Task: estimate the ωB97M-V//r2SCAN+rVV10 result for the ligand transfer F* + SiCl2(CH3)2 → Cl* + SiFCl(CH3)2, which hands Cl to a top Sc atom (originally bonded to 5 F) on ScF₃(100), fivefold site (1.62 nm² surface cell) (remark: not checked against measurements).
Answer: adsorption energy E_ads prior to reaction, with negative values for exothermic adsorption -0.98 eV, energy of reaction between the separated reactants and the separated products -0.47 eV, energy of the adsorbed products relative to the separated reactants, before desorption -1.13 eV and ΔE_des of the gaseous product 0.67 eV